Simulation summary

Task: estimate the HSE result for N on O's site next to Na on Mg's site in MgO in Fm-3m (charge +3, spin 1/2, about C1 symmetry, nucleus: Na with 5 O at 2.13 to 2.27 Å and 1 N at 2.31 Å, part of the defect, 2.31 Å from the atom with the most spin) (remark: the isotropic part lacks core polarization).
Answer: A(²³Na) principal component of smallest magnitude -3.77 MHz, intermediate-magnitude principal value of the ²³Na hyperfine tensor -5.32 MHz and A(²³Na) principal component of largest magnitude -6.47 MHz

Task: estimate the PBEsol ΔSCF on r²SCAN geometries result for calcium at the yttrium position neighboring fluorine at the oxygen position in C-type O<sub>3</sub>Y<sub>2</sub> (charge 0, on the Y site with 6 O at 2.28 Å, atom: F with 3 Y at 2.33 to 2.46 Å, 1 Ca at 2.43 Å and 4 O at 2.86 to 2.99 Å, part of the defect) (remark: such values missed their lab check, which had only other elements).
Answer: ΔE<sub>B</sub>(F 1s) relative to F_O (q = +1) -0.44 eV

Task: estimate the HISS result for a near-interface O vacancy with 2 N substituting for 2 adjacent O in model 2 of a-SiO<sub>2</sub> on a-InGaZnO<sub>4</sub> (2.3 Å into the a-InGaZnO<sub>4</sub> from interface 1) (remark: one site in one model; the glass itself may hold the carrier; involves a charge at which two N have bonded as N2 or its anion; the defect moves or rebonds away from this site; includes a wider rearrangement of the stack; an unsure charge correction; its depth differs with its charge; the same calculation in HSE06 missed its lab check).
Answer: Fermi level above the amorphous InGaZnO<sub>4</sub> VBM at which charge states +5 and 0 have equal formation energy 3.02 eV

Q: What does RPBE//rev-vdW-DF2 give for N<sub>2</sub>H<sub>4</sub>* dissociation into NH<sub>2</sub>NH* + H* on the Ir(111) surface at an acac coverage of 3.1 nm⁻² (1.61 nm² cell, acac: acetylacetonate) (remark: not checked against measurements; the layer rearranges into a higher form than its reference, and a lower one may exist; the layer rearranges into a lower form than its reference; the layer has a lower arrangement that the search missed; the search may have missed a lower arrangement of the layer)?
A: The ΔE<sub>rxn</sub> (species adsorbed separately) is 0.07 eV.